## CdSc₂Se₄ (Fd-3m), at 600 K
r²SCAN+rVV10 results
lattice component of thermal conductivity (κl): 2.4 W/m·K
phonon thermal conductivity of the isotopically pure crystal: 2.4 W/m·K
lattice contribution to the thermal conductivity with 100 nm grains: 1.6 W/m·K
lattice component of thermal diffusivity: 1.5 mm²/s
volumetric heat capacity at constant volume: 1.62 MJ/(m³ K)
anharmonic linewidth/frequency (heat-capacity-weighted, %): 3.7